{"compound": "fcc Al(100) roughened by 0.5 monolayer of its own atoms on random lattice sites", "system": "mean of 2 samples, 128 Å² surface cell", "method": "LAK + Boltzmann transport", "remark": "the same calculation in r2SCAN missed its lab check", "1 - p (0 for a specular surface)": 0.680, "Δρ·d per surface, thick-film limit [μΩ cm nm]": 7.87}
{"compound": "body-centred cubic tungsten (110) surface carrying one hydrogen adatom per surface cell", "system": "surface area per cell: 114 Å²", "method": "r2SCAN + Boltzmann transport", "remark": "this method missed its lab check", "1 - p (0 for a specular surface)": 0.106, "resistivity increase due to surface scattering times film thickness, per surface, for thick films, averaged over the direction of current flow [μΩ cm nm]": 1.54, "resistivity size-effect coefficient per surface, Δρ × t, thick-film limit, transport along [001] [μΩ cm nm]": 1.65, "resistivity size-effect coefficient per surface, Δρ × t, thick-film limit, transport along [11̄0] [μΩ cm nm]": 1.43, "diffuse scattering cross section per defect [Å²]": 7.4, "resistivity-thickness product increment from surface defects, per unit areal density (1 nm⁻²), referenced to the clean surface [μΩ cm nm]": 1.08}
{"compound": "I4/mmm Pt2Si(112) with a flat, clean surface", "system": "137 Å² surface cell", "method": "r2SCAN + Boltzmann transport", "remark": "this method missed its lab check on pure metals", "1 - p (0 for a specular surface)": 0.789, "resistivity increase due to surface scattering times film thickness, per surface, for thick films, averaged over the direction of current flow [μΩ cm nm]": 23.66, "resistivity size-effect coefficient per surface, Δρ × t, thick-film limit, transport along [111̄] [μΩ cm nm]": 19.77, "resistivity size-effect coefficient per surface, Δρ × t, thick-film limit, transport along [11̄0] [μΩ cm nm]": 27.52, "diffuse scattering fraction 1 - p before relaxation (0 for specular scattering)": 0.790, "thickness-normalized surface resistivity contribution, Δρ·t per surface, thick film, hypothetical perfectly diffuse surface [μΩ cm nm]": 29.99}
{"compound": "Ta/NiAl(110) (thin melt-quenched Ta on a substrate of CsCl type)", "system": "layer atom density 26 per nm², sample mean (N = 2), simulation cell area 93 Å²", "method": "LAK + Boltzmann transport", "remark": "the same calculation in r2SCAN missed its lab check on pure metals; a learned potential made the layer; so thin a layer can crystallize, which makes the result depend on the cell", "1 - p (0 for a specular surface)": 0.665, "resistivity increase due to surface scattering times film thickness, per surface, for thick films, averaged over the direction of current flow [μΩ cm nm]": 9.25, "resistivity size-effect coefficient per surface, Δρ × t, thick-film limit, transport along [001] [μΩ cm nm]": 5.44, "resistivity size-effect coefficient per surface, Δρ × t, thick-film limit, transport along [11̄0] [μΩ cm nm]": 13.08}
{"compound": "C54 TiSi2(001) with 8.3 C atoms per nm², deposited at random and annealed", "system": "mean of 2 samples, 157 Å² surface cell, with a the shortest axis and c the longest", "method": "LAK + Boltzmann transport", "remark": "the same calculation in r2SCAN missed its lab check on pure metals; the bare face reconstructs in this cell", "1 - p (0 for a specular surface)": 0.815, "resistivity increase due to surface scattering times film thickness, per surface, for thick films, averaged over the direction of current flow [μΩ cm nm]": 13.33, "resistivity size-effect coefficient per surface, Δρ × t, thick-film limit, transport along [100] [μΩ cm nm]": 14.51, "resistivity size-effect coefficient per surface, Δρ × t, thick-film limit, transport along [010] [μΩ cm nm]": 12.14}
{"compound": "L12 Al3Zr(111) under a thin melt-quenched TiN layer", "system": "layer atom density 43 per nm², sample mean (N = 2), simulation cell area 116 Å²", "method": "LAK + Boltzmann transport", "remark": "the same calculation in r2SCAN missed its lab check on pure metals; a learned potential made the layer; so thin a layer can crystallize, which makes the result depend on the cell; a wider cell would probably scatter more; a lower electronic state was found but not used", "1 - p (0 for a specular surface)": 0.643, "Δρ·d per surface, thick-film limit [μΩ cm nm]": 11.31}
{"compound": "H-covered fcc Ir(100), 7.6 H atoms nm⁻², random deposition followed by annealing", "system": "configurational average (2 samples), supercell area A = 118 Å²", "method": "LAK + Boltzmann transport", "remark": "the same calculation in r2SCAN missed its lab check", "1 - p (0 for a specular surface)": 0.430, "Δρ·d per surface, thick-film limit [μΩ cm nm]": 3.23}
{"compound": "body-centred cubic molybdenum (100) surface carrying one carbon adatom per surface cell", "system": "surface area per cell: 159 Å²", "method": "PBEsol + Boltzmann transport", "remark": "the same calculation in r2SCAN missed its lab check; the bare face reconstructs in this cell", "1 - p (0 for a specular surface)": 0.718, "Δρ·d per surface, thick-film limit [μΩ cm nm]": 8.79, "diffuse scattering cross section per defect [Å²]": 15.0, "resistivity-thickness product increment from surface defects, per unit areal density (1 nm⁻²), referenced to the clean surface [μΩ cm nm]": 1.84}